Q: What does r²SCAN give for ordered Cd0.5Mg0.5Te (P3m1) (remark: doubtful: it includes the strain energy of another functional's geometry)?
A: The E_form is -0.81 eV per atom.

Q: What does GGA-PBE give for NbMo(010) surface (Cmmm) (6.9 Å thick layer)?
A: The average nearest-neighbour interatomic distance is 2.738 Å, the z_max − z_min of the slab's atomic positions is 4.596 Å and the minimum nearest-neighbour distance is 2.673 Å.

Q: What does rev-vdW-DF2 give for a free-standing 2D crystal of YVS6 (Pm) (2-layer slab)?
A: The cleavage energy Ecl is 0.42 J/m^2.

Q: What does WC give for Si4Ge3Sn (P3m1)?
A: The D(E) averaged from about 0.4 eV below to about 0.4 eV above EF is 0.114 states/eV per atom.

Q: What does r²SCAN give for MoGe (P6/mmm)?
A: The D(E) averaged from about 0.2 eV below to about 0.2 eV above EF is 0.569 states/eV per atom.

Q: What does MACE-MPA-0 (machine-learned potential) give for substitutional Al on the Si site (AlSi) in TiMoSi (Ima2) (1/8 substitution)?
A: The energy of substitution is 1.23 eV.

Q: What does r²SCAN give for a neutral vacancy on the In sublattice (VIn) (next to 2 As and 2 P) in In6PAs4Sb (Pm) (simulation box of 24 atoms)?
A: The mean outward NN displacement Δr around the defect is -0.142 Å and the largest displacement of a host atom is 0.265 Å.

Task: estimate the GGA-PBEsol result for LaB6(110) surface (Pm-3m) (11.7 Å thick layer).
Answer: E_surf 3.03 J/m^2

Q: What does GGA-PBEsol give for D019 Ti3Sn(0001) surface (P63/mmc) (7.0 Å thick layer)?
A: The D(E) averaged from about 0.2 eV below to about 0.2 eV above EF is 1.989 states/eV per atom.

Q: What does GGA-PBE give for Be2Cd4ZnHgSe8 (Cm)?
A: The average volume per atom is 25.7 Å3/atom.

Task: estimate the GGA-PBEsol result for MnP-type PtSi(010) surface (3.6 Å thick layer) (remark: doubtful).
Answer: D(E) averaged from about 0.4 eV below to about 0.4 eV above EF 0.532 states/eV per atom

Q: What does LAK give for cubic ZrP2O7 (Pa-3) (remark: doubtful: it includes the strain energy of another functional's geometry)?
A: The E_form is -2.93 eV per atom.